[PBE+D3] Cd3ZnS2Se2 (R3m), (11-20) surface, 4.1 Å film: conduction band minimum below the vacuum level = 3.50 eV
[PBEsol] GeSiN2O (No. 4), (001)-oriented surface, 9.6 Å slab: E_surf = 1.58 J m-2
[HSE06@PBE] Y2O3, (100) thin film, ~11 Å thick: calculated direct band gap = 5.036 eV
[PBE] Cd2Hg2Lu3Eu (No. 115): volume = 25.8 A^3/atom